DFT results

When a surface Ru atom (bonded to 9 Ru, and to Cl of the adsorbate; 1.2 Å below the adsorbate-free surface's top heavy atom; one of 2 alike) beside intact adsorbed HfCp2Cl2 on Ru(0001)-(2×2) with 0.25 ML of O in hcp sites (coverage 0.99 per nm²) is calculated with r2SCAN ΔSCF on r2SCAN+rVV10 geometries (remark: its lab check passed, but had no case like this), the Ru 3d5/2 binding energy (referenced to the Fermi level, calibrated to one measured line) is 279.66 eV, the E_B(Ru 3d5/2) − E_B(substrate Ru 3d5/2) is -0.33 eV, the initial-state term of ΔE_B(Ru 3d5/2) relative to the substrate line is -0.30 eV and the final-state (screening) contribution to the Ru 3d5/2 binding energy shift from the substrate line is -0.03 eV.